Simulation summary

O vacancy near the interface of a SiO₂ layer on the polar faces of GaN, 1.2 Å into the amorphous SiO2 from interface 1, the Ga face, (0001), of GaN against SiO2, total charge +2, reaction: H in the O vacancy + H on a nearby anion → the vacancy + H2 by r2SCAN meta-GGA (remark: one path at one site in one model; an end point may not be fully relaxed; only H's modes are counted, with one too many at the saddle; not checked against measurements) → zero-point correction to the forward barrier (with hydrogen) -0.076 eV, zero-point correction to the forward barrier (with deuterium) -0.054 eV, zero-point correction to the reverse barrier (with hydrogen) 0.077 eV, zero-point correction to the reverse barrier (with deuterium) 0.054 eV, zero-point correction to the reaction energy (with hydrogen) -0.153 eV, zero-point correction to the reaction energy (with deuterium) -0.108 eV